[harmonic transition-state theory on RPBE//rev-vdW-DF2] CH2C(C)CHO(a) → CH2C(C)CO(a) + H(a) on the Ru(10-15) facet: log₁₀ of the forward rate constant k_f (s⁻¹) at 200 °C = 4.8, log₁₀ of the forward rate constant k_f (s⁻¹) at 300 °C = 6.2, log₁₀ of the forward rate constant k_f (s⁻¹) at 400 °C = 7.2, log10 of the backward rate constant in site⁻¹ s⁻¹ at 300 °C and unit coverages = 6.9
[harmonic transition-state theory on RPBE//rev-vdW-DF2] the reaction CH2NH* → CH2* + NH* on Mo(321): log₁₀ of the forward rate constant k_f (s⁻¹) at 200 °C = 5.0, log₁₀ of the forward rate constant k_f (s⁻¹) at 300 °C = 6.4, log₁₀ of the forward rate constant k_f (s⁻¹) at 400 °C = 7.5, log10 of the backward rate constant in site⁻¹ s⁻¹ at 300 °C and unit coverages = -1.7, log10 of the reactive sticking coefficient at 300 °C = 0.0